Calculated properties

gaseous MnBr(CO)4⁺ (sextet, cation of: bromotetracarbonylmanganese) was studied in ωB97X-D3(BJ), where its Mn–Br interatomic distance equals 2.318 angstrom, its Mn(center)–C(ligand) distance equals 2.399 angstrom, its narrowest Br–Mn–C angle equals 103 degrees, its max. bond angle Br-Mn-C equals 105 degrees, its smallest angle between two Mn–C bonds at the same Mn atom equals 86 degrees and its maximum C-Mn-C angle equals 153 degrees.